Compound	Symmetry	System	Theory	Remark	Result
Ir3Y2Ge5(0 1 0) surface	Ibam, no. 72	-	r²SCAN	-	r2SCAN E_ads(H2, molecular) -0.25 eV
CuAl5	P4/mmm	-	r2SCAN+rVV10	-	D_calc 3.67 g/cm³; E_compound − E_competing phases 45 meV/atom; cohesive energy Ec 3.86 eV atom⁻¹; density of states at the Fermi level 0.35 per eV per atom
TiZn2O4	Imma, no. 74	hydrogen in an interstitial position (H_i)	the study of a defect (r2SCAN, against HSE06's band edges, with one trapped carrier's self-interaction removed)	-	defect formation energy at mid-gap under the most favorable growth conditions 0.39 eV
CrB-type NbB(0 1 0) surface	Cmcm, no. 63	-	BEEF-vdW, on RPBE's structures	-	BEEF-vdW hydrogen adsorption energy E_ads -0.82 eV; adsorption energy ΔE_ads of OH calculated with the BEEF-vdW functional -1.82 eV; BEEF-vdW adsorption energy of H relative to that of OH 1.00 eV
AgCuHgSiSe4	I-4	Bi on Si's site	r2SCAN, against HSE06's band edges	-	donor level below the CBM 0.34 eV; distance of the deepest charge transition level from the closer band edge 0.34 eV; defect emission peak energy 0.38 eV; classical barrier for nonradiative carrier capture 0.30 eV
ordered Mg0.75Zn0.25Te	P-43m, no. 215	-	HSE06	-	volume per atom 32.5 A^3/atom
InGe2SbTe5(01-12) surface	P3m1, no. 156	-	r2SCAN+rVV10	-	surface energy 0.42 J/m2
Cd2MgTe3	Cc, no. 9	-	the study of doping limits (r2SCAN+rVV10, against HSE06's band edges)	-	E_CBM − E_pin for n-type doping 0.00 eV; p-type Fermi-level pinning energy above the valence-band maximum 0.06 eV
vacancy-ordered double perovskite Cs2SnBr6	Fm-3m	-	r²SCAN	-	D_calc 4.33 g/cm³; E_compound − E_competing phases -74 meV/atom; cohesive energy Ec 2.85 eV atom⁻¹
Al3Ag2Ca	P6/mmm, no. 191	-	r²SCAN	-	heat of formation -0.30 eV atom⁻¹
La2Ir2O7	Fd-3m	-	r²SCAN	-	heat of formation -2.21 eV atom⁻¹
In3Te2Se2	C2/m, no. 12	neutral indium-site vacancy (V_In), In-rich	r2SCAN+rVV10	-	E_form 0.70 eV
Zr4N	Cmce	dilute Cr solute	PBEsol	-	enthalpy of dissolution per Cr atom 1.70 eV; enthalpy of solution of Cr at saturation 1.76 eV; volume change per Cr solute atom -8.9 Å3
LuMoO4	P-1	-	HSE06	-	heat of formation -2.64 eV atom⁻¹
Mo5B3	I4/mcm, no. 140	magnesium in an interstitial position (Mg_i)	r²SCAN	with one B atom pushed out of its site	voltage for inserting one magnesium atom -2.38 V; relaxation volume of one Mg interstitial 18.3 Å3
SnRbTe2	I4/mcm, no. 140	-	r²SCAN	-	D_calc 5.07 g/cm³; E_compound − E_competing phases 38 meV/atom; cohesive energy Ec 2.80 eV atom⁻¹; density of states at the Fermi level 0.29 per eV per atom
BiRhDy	P-62m, no. 189	-	r²SCAN	-	modulus of elasticity in shear 44 GPa; Young's modulus (Y) 116 GPa
Mg2SrO3	P-3m1, no. 164	-	HSE06	-	computed band gap 4.85 eV
Ca3Pt2Si2	Pbcm	-	r²SCAN	-	heat of formation -0.99 eV atom⁻¹
Cd12Mg3SrTe16	I-43m, no. 217	-	HSEsol	-	computed band gap 1.88 eV
ErCoC2	Amm2	(100) surface, no spin	r²SCAN	-	surface energy 2.05 J/m2
Al3Ca3SbSi2O14	P321, no. 150	-	an estimate of Ce³⁺'s light (r2SCAN+U ΔSCF and a learned potential's force constants)	-	estimated Stokes shift of the Ce³⁺ emission 0.43 eV; predicted full width at half maximum of each of the two Ce³⁺ emission sub-bands at 300 K 266 meV
NiMn3N antiperovskite(0 0 1) surface	-	-	RPBE	relaxed again into space group P-4m2	RPBE adsorption energy of H -0.42 eV
Heusler FeCo2Si(1 1 0) surface	-	-	r²SCAN	-	energy of hydrogen adsorption with the regularized-restored SCAN (r²SCAN) functional -0.76 eV; energy of nitrogen adsorption with the regularized-restored SCAN (r²SCAN) functional -0.40 eV; E_ads(H) − E_ads(N) (r2SCAN) -0.37 eV
CF-type Al2CaO4(0 0 1) surface	-	-	band alignment in G0W0 (on r2SCAN's bands)	about 2.4 eV less on a face of like energy	quasiparticle ionisation energy (IE) from G_0W_0 8.67 eV; depth of the G0W0 conduction band minimum below the vacuum level at the most stable surface 0.28 eV
Mg3Al4Hf(HPO4)4(PO4)4·8H2O(1 0 0) surface	P1, no. 1	-	r²SCAN	perhaps lowered by a distortion	surface energy 0.61 J/m2
GaMn2B2	Cmmm, no. 65	-	r²SCAN	-	magnetic moment per atom 0.00 μB/atom
ZnCuBa2	P6_3/mmc, no. 194	-	vdW-DF-cx	-	magnetic moment per atom 0.00 μB/atom
Ir4HfY3	P4/mmm, no. 123	neutral yttrium-site vacancy (V_Y)	r²SCAN	-	M_tot(with vacancy) − M_tot(pristine) 0.00 μ_B
A-type Pr2O3	-	-	HSE06 with spin-orbit coupling where it matters, at 300 K	without spin-orbit coupling	HSE06 electron DOS mass 1.24 m0
Ti5Se4(1 1 0) surface	I4/m, no. 87	-	PET-MAD, on structures that it relaxed and DFT didn't	on (110), next to Ti	dissociative adsorption barrier of gas-phase H2 (MLIP, on MLIP-relaxed structures) 1.345 eV; energy barrier for H2(ads) dissociation from a machine learning force field (MLFF), with structures optimised by the same model 1.46 eV; energy of the H2 dissociation transition state, optimised and evaluated with a machine-learned interatomic potential 1.34 eV; dissociative adsorption energy of H2 with fragments on neighboring sites, relaxed and evaluated with a machine-learned potential 0.64 eV
TiScGe	I4/mmm, no. 139	-	r²SCAN	-	site magnetic moment (max.) 0.91 μ_B; Js 0.34 T; magnitude of the spin polarization at the Fermi level 42 %; energy by which FM order is favored over the best competing order 34 meV per magnetic atom